Simulation summary

When Mg2RuH6 (Fm-3m) is calculated with full matrix elements in PBEsol, on HSE06's bands, the hole mobility μ$_{h}$ (full matrix elements) is 0 cm²/Vs.